DFT results

## InGaZnO4 in a low-density amorphous state at 4.75 g/cm³, O atom (bonded to 1 In, 1 Ga and 2 Zn; 3.79 Å from the defect) at interstitial H (charge +1; as a hydroxyl; nearest metals In at 2.6 Å, In at 2.6 Å, In at 3.0 Å, Ga at 3.0 Å and Zn at 3.3 Å)
LAK on r2SCAN geometries results
remark: such values missed their lab check; a learned potential made the glass
quadrupole coupling C_Q of ¹⁷O: 2.91 MHz